First-principles data

Formula, Space group, Case, Theory, Remark, E_f [eV]
CoSn₂, "I4/mcm, No. 140", "neutral Sn self-interstitial (Snᵢ), 24-site supercell, μ_Sn at the Sn-rich limit", PET-OMat-S (machine-learned potential), -, 4.7
Ta₂WMoS₈, "Pmm2, No. 25", "neutral vacant S site (Va_S) (site 2 of 4), pure-element reservoirs, 24-atom supercell", DFT (PBE), doubtful: it includes the strain energy of another functional's geometry, 2.7
Ge₂Si₇C, "Cm, No. 8", "neutral Ge antisite on the Si site (Ge_Si) (site 5 of 7), pure-element reservoirs, 30-atom supercell", DFT (PBE), doubtful: it includes the strain energy of another functional's geometry, 0.2
InGa₄AlAs₆, "P3m1, No. 156", "neutral As self-interstitial (Asᵢ), pure-element reservoirs, 36-atom supercell", DFT (PBEsol), -, 2.4
MgRuSn₄, "I4/mcm, No. 140", "neutral vacant Mg site (Va_Mg), pure-element reservoirs, 24-atom supercell", DFT (PBE), doubtful, 0.7
Al₂NP, "P3m1, No. 156", "neutral N antisite on the P site (N_P), pure-element reservoirs, 36-atom supercell", PBE+D4, doubtful: it includes the strain energy of another functional's geometry, -2.0
Mo4S3Te5, Pm, "neutral Te vacancy (site 1 of 5), 24-atom cell, from the pure elements", PET-OMat-S (machine-learned potential), doubtful: it includes the strain energy of another functional's geometry, 2.3
NiAsP, "Pca2₁, No. 29", "neutral vacant P site (Va_P), pure-element reservoirs, 24-atom supercell", DFT (PBE), doubtful: it includes the strain energy of another functional's geometry, 1.7
BaAlGe, P-6m2, "neutral H interstitial, 24-atom cell, from the pure elements", PET-OMat-S (machine-learned potential), -, -0.6
AuGaGeTe₄, "I-4, No. 82", "neutral vacant Ge site (Va_Ge), pure-element reservoirs, 35-atom supercell", DFT (PBE), -, 1.9
MgTiO₃, -, "neutral Mg antisite on the Ti site (Mg_Ti) in a sheet, pure-element reservoirs, 30-atom supercell", DFT (PBEsol), -, 6.9
MoAl₁₂, "Im-3, No. 204", "neutral Mo antisite on the Al site (Mo_Al), 26-site supercell, μ_Al at the Al-rich limit", DFT-LDA, doubtful: it includes the strain energy of another functional's geometry, 2.3
PtGe₂, "Pnnm, No. 58", "neutral Pt self-interstitial (Ptᵢ), 24-site supercell, μ_Pt at the Pt-rich limit", DFT (PBEsol), -, 1.2
HfSnS₂Se₂, "P2/m, No. 10", "neutral Sn self-interstitial (Snᵢ), pure-element reservoirs, 24-atom supercell", DFT-LDA, doubtful: it includes the strain energy of another functional's geometry, -0.7
kyanite (Al2SiO5), P-1, "neutral Al-on-Si antisite (site 1 of 2), 32-atom cell, from the pure elements", DFT (PBEsol), -, 2.4
Ta₂NbWAl₁₂, "Pmmm, No. 47", "neutral vacant Al site (Va_Al) (site 5 of 6), pure-element reservoirs, 32-atom supercell", MACE-MPA-0 (machine-learned potential), -, 1.8
NaCuAs, "P6₃/mmc, No. 194", "neutral Cu antisite on the As site (Cu_As), pure-element reservoirs, 24-atom supercell", DFT (PBE), -, 1.8
Hg₆Se₅Te, "P3m1, No. 156", "neutral vacant Hg site (Va_Hg) (site 5 of 6), pure-element reservoirs, 36-atom supercell", DFT (PBE), -, 2.0
HfZrTi₂N₄, "I-4m2, No. 119", "neutral vacant Ti site (Va_Ti) (site 1 of 2), pure-element reservoirs, 32-atom supercell", DFT (PBEsol), doubtful: it includes the strain energy of another functional's geometry, 3.2
perovskite KMgF₃, "Pm-3m, No. 221", "neutral Li interstitial (Liᵢ), pure-element reservoirs, 40-atom supercell", DFT (PBEsol), -, 3.2
ZnSiN2, P3m1, "neutral N vacancy (next to 3 Si and 1 Zn), 36-atom cell, from the pure elements", SevenNet-l3i5+D3(BJ) (machine-learned potential), -, 4.6
Zn₅S₃Se₂, "Cm, No. 8", "neutral vacant S site (Va_S) (site 3 of 3), pure-element reservoirs, 30-atom supercell", DFT (PBE), doubtful: it includes the strain energy of another functional's geometry, 3.2
δ′-NbN, "P6₃/mmc, No. 194", "neutral vacant N site (Va_N), 36-site supercell, μ_N at the N-rich limit", PET-MAD-S 1.6 (machine-learned potential), -, 1.9
TiMoN₂, "P-6m2, No. 187", "neutral Ti antisite on the Mo site (Ti_Mo), pure-element reservoirs, 36-atom supercell", PET-OMat-S (machine-learned potential), -, -2.5
WMoTe₄, "P-6m2, No. 187", "neutral Mo antisite on the W site (Mo_W), biaxially strained by -1.5% in the (0001) plane, supercell of 24 atoms, pure-element chemical potentials", PET-OMAD-S (machine-learned potential), doubtful: it includes the strain energy of another functional's geometry, -0.6
HfZr₃O₈, "P-4m2, No. 115", "neutral Hf antisite on the Zr site (Hf_Zr) (site 1 of 2), pure-element reservoirs, 48-atom supercell", MACE-MPA-0 (machine-learned potential), -, -0.6
GaAl₂PAs₂, "Pm, No. 6", "neutral H interstitial (Hᵢ), pure-element reservoirs, 24-atom supercell", DFT (PBE), -, 1.7
rock-salt LaSe, "Fm-3m, No. 225", "neutral vacant Se site (Va_Se), 32-site supercell, μ_La at the La-rich limit", SevenNet-l3i5 (machine-learned potential), -, 0.7
Zr, Fm-3m, "neutral O interstitial, 27-atom cell, from the pure elements", SevenNet-l3i5 (machine-learned potential), -, -3.2
Ga2NP, R3m, "neutral P interstitial, 28-atom cell, from the pure elements", PET-MAD-S 1.6 (machine-learned potential), -, 1.8
SnPb₂SiGe₄, "Amm2, No. 38", "neutral Sn antisite on the Pb site (Sn_Pb), pure-element reservoirs, 32-atom supercell", MACE-MPA-0 (machine-learned potential), -, -0.5
Ga2Al2P3As, Pm, "neutral As vacancy (next to 4 Ga), 32-atom cell, from the pure elements", PBEsol+D3(BJ), doubtful: it includes the strain energy of another functional's geometry, 3.1